With r²SCAN+rVV10, we obtain for Pb15TcO16 in P4mm (remark: the magnetic order is undecided) a maximum atomic magnetic moment μ<sub>max</sub> of 1.76 Bohr magnetons and a saturation magnetization of 0.06 T.
Calculations on tetragonal Hf<sub>2</sub>GaAs<sub>3</sub> in #115 with r²SCAN+rVV10 yield a shear elastic modulus of 69 GPa and an elastic modulus (E) of 175 GPa.
Calculations on delafossite YCuO<sub>2</sub> in #166 with DFT (r2SCAN) yield a magnetic moment per atom of 0.0 Bohr magnetons per atom.
With r²SCAN+rVV10, we obtain for the (100) surface of NaLiMgSnSe4 in I-4 an ionisation energy of 6.2 eV.
With DFT (r2SCAN), we obtain for the (001) surface of Fe₂Si₂Sm in I4/mmm, no. 139 a work function φ of 2.3 eV.
Calculations on trigonal BiSiAsO<sub>6</sub> in #149 with hybrid DFT (HSE06) yield a theoretical band gap of 4.5 eV.
With DFT (r2SCAN), we obtain for WPt3 in I4/mmm a shear elastic modulus of 122 GPa and an elastic modulus (E) of 324 GPa.
Calculations on the (111) facet of triclinic Sc<sub>4</sub>Hf<sub>3</sub>O<sub>12</sub> in #2 (slab: large) with the study of adsorption in HSE06 (starting from r²SCAN's structures) yield a HSE06 adsorption energy of OH of 1.98 eV.
Calculations on triclinic Li<sub>8</sub>TaO<sub>6</sub> in #2 with hybrid DFT (HSE06) yield a theoretical band gap of 1.7 eV.
Calculations on Ni8Zn3Ga3Sn10 in P2 with DFT (r2SCAN) yield a theoretical band gap of 0.0 eV.
With DFT (r2SCAN), we obtain for monoclinic Ca<sub>2</sub>As<sub>2</sub>O<sub>7</sub> in #15 a ΔE<sub>f</sub> of -2.3 eV/atom.
With HSE06+D3, we obtain for Cs8Li4Ga3AlAs8 in C2 a ΔE<sub>f</sub> of -0.7 eV/atom.